Simulation summary

ordered SiTe0.5S0.5 (P1) | r2SCAN+rVV10 | shear modulus: 17 GPa | tensile modulus: 41 GPa
ordered Mg0.5Cd0.5O (R-3m) | r2SCANh | static dielectric constant: 14.0
LiBaSb (P63/mmc) | HSE06 hybrid DFT | calculated direct band gap: 1.45 eV | calculated band gap in the presence of spin-orbit coupling: 1.05 eV
Cu2HgSiTe4 (Pmn21), temperature: 600, bands: hse06, carriers: holes, doping: 19 | AMSET without the carriers' screening of phonons (r2SCAN's bands fitted to HSE06's, with spin-orbit coupling) | AMSET-calculated hole mobility μh at 600 K: 47 cm²/(V s) | AMSET hole mobility along the second-best axis at 600 K: 51 cm²/(V s) | relative contribution of polar optical phonons to hole scattering in the pure crystal at 600 K: 94 % | polar optical phonon scattering rate of holes in the pure crystal at 600 K: 65.9 per ps | AMSET-calculated mobility at 600 K for a hole concentration of 10¹⁹ cm⁻³: 40 cm²/(V s) | p-type conductivity at p = 10¹⁹ cm⁻³ and 600 K (AMSET): 63 S/cm
CaThV2O8 (C2/c) | r2SCAN+U | cell volume per atom: 14.2 Å³ per atom
K3H2 (P-3m1) | r2SCAN meta-GGA | calculated density: 1.27 g/cm3 | atomisation energy per atom: 1.63 eV per atom | DOS at EF: 0.159 per eV per atom
Mg3Ta6O11 (P-3m1) | r2SCAN meta-GGA | net spin moment: 0.00 Bohr magnetons per atom
germanium dioxide (I4/m) | B3LYP, of the electrons alone, at long wavelengths | birefringence δ: 0.128 | optical refractive index: 1.815 [lab value: GeO2 (hexagonal, P3121): size of the birefringence = 0.04; GeO2 (quartz, P3121): refractive index = 1.735]
Ag2Te17 (C2), (100) surface | r2SCAN+rVV10 (remark: may be polar) | surface energy: 0.29 J m⁻²
(OF2)(PF5) (C2/m) | r2SCAN+rVV10 | cell volume per atom: 13.0 Å³ per atom
AgHgInS3 (C2221), bands: hse06, direction: fastest, kelvin: 300, field: 100, length: 50, alpha: 1.27 | ensemble Monte Carlo (on r2SCAN's valleys corrected by HSE06, with an input set by hand) (remark: with an input chosen by hand) | peak electron drift velocity: 1.97 10⁷ cm/s | field required for 90% of maximum electron velocity: 23 kV/cm | electron peak-velocity field: 31 kV/cm | average electron transit velocity for the first 50 nm traveled in a 100 kV/cm field: 3.54 10⁷ cm/s | Monte Carlo electron mobility along the field: 850 cm²/(V s)
Ni3PdZn4 (I4/mmm) | DFT (PBEsol) | electrical resistivity of a square nanowire 8 nm wide at 300 K: 10.7 μΩ·cm